{"compound": "AlBNP", "space_group": "P3m1", "system": "+0.8% biaxial strain in the (0001) plane", "method": "PW91", "strain-induced change in total energy [meV atom⁻¹]": 1.941, "average of the two in-plane principal stresses (tension taken as positive) [GPa]": 3.218}
{"compound": "anatase TiO₂", "space_group": "I4₁/amd", "system": "biaxially strained by +4.5% in the (110) plane, cell otherwise fixed", "method": "PET-MAD-S 1.6 (machine-learned potential)", "strain-induced change in total energy [meV atom⁻¹]": 50.63, "average of the two in-plane principal stresses (tension taken as positive) [GPa]": 14.77}
{"compound": "wurtzite InN", "space_group": "P63mc", "system": "+1% uniaxial strain along [0001]", "method": "PBE+D4", "strain-induced change in total energy [meV atom⁻¹]": 0.767, "uniaxial stress σ (positive in tension) [GPa]": 1.750}
{"compound": "trigonal BeZnSeTe", "space_group": "P3m1", "system": "biaxially strained by +1.5% in the (0001) plane, cell otherwise fixed", "method": "PET-MAD-S 1.6 (machine-learned potential)", "strain-induced change in total energy [meV atom⁻¹]": 4.419, "average of the two in-plane principal stresses (tension taken as positive) [GPa]": 2.000}